Calculated properties

hexagonal Li₂Ba₂SbBi (P-6m2, No. 187)
functional: HSE06
V/N: 32.5 Å³ per atom